DFT results

formula, system, functional, remark, electronic energy change on forming the reactant complex from the isolated reactants [kJ mol⁻¹], electronic energy of the intermediate relative to the separated reactants (with the bond broken and no new group other than water on the metal) [kJ/mol], "TS2 electronic energy (H transfer, vs. free reactants) [kJ mol⁻¹]", electronic energy of the post-reactive complex measured from the reactants at infinite separation [kJ mol⁻¹]
Ga–As bond cleavage in Ga(OH)2(H2O)-AsH2 (a cluster model of GaAs) by OH⁻ in aqueous solution, "6 further explicit waters, etchant at 1 mol/L, hydrolysis", ωB97M-V/SMD//B3LYP-D4, this method missed its lab check; includes the metal's uptake of water; the metal may hold too few waters, -134.2, -45.1, -35.2, -111.6